At the HSE06@PBE level, the (001) surface of ZrGeO4 in I41/a (7.9 Å film) shows an ionization potential of 8.84 eV.
At the revPBE+D3(BJ) level, a sheet of InGaSe2 in P-3m1 (3 layers) (remark: doubtful) shows an ionization potential of 5.29 eV.
At the HSE06@PBE level, a (010) slab of ordered LiGa$_{0.5}$Al$_{0.5}$O$_2$ in C2/m, monoclinic (7.1 Å film) shows an ionization potential of 7.11 eV.
At the r2SCAN+D3(BJ) level, a 2D sheet of BiI$_6$Sb in P312, trigonal (3 layers) shows an ionization potential of 6.29 eV.
According to PBE+D3, the (10-10) surface of CaMgS2 in R-3m (5.6 Å film) has an ionization potential of 4.64 eV.
At the HSE06@PBE level, a 2D sheet of S$_4$Se$_2$Sn$_3$ in P-1, triclinic (2 layers) shows an ionization potential of 6.94 eV.
According to r2SCAN+rVV10, a 2D sheet of BiS$_3$Sb in Cm, monoclinic (2 layers) (remark: doubtful) has an ionization potential of 6.43 eV.
At the AM05 level, a (11-20) slab of 2H-AlP (3.9 Å film) shows an ionization potential of 5.80 eV.